1. amorphous InGaZnO4 of low density (5.24 g/cm³), Ga atom (bonded to 4 O; 3.62 Å from the defect) at interstitial H (charge -1; as H on metal; nearest metals Ga at 1.5 Å, Zn at 2.7 Å, Ga at 2.8 Å, Ga at 3.0 Å and In at 3.0 Å): DFT-r2SCAN (remark: such values missed their lab check; a learned potential made the glass; usually not the lowest form at this charge) quadrupole coupling C_Q of ⁷¹Ga 20.2 MHz, field-gradient asymmetry η 0.43